Simulation summary

1. Cu$_{2}$SiSe$_{2}$S in Cmc2$_{1}$: B3LYP high-frequency dielectric constant 7.20, wavenumber of the lowest optical phonon at the Γ point 55 cm-1, max. Gamma-point phonon frequency (incl. LO/TO splitting) 462 cm-1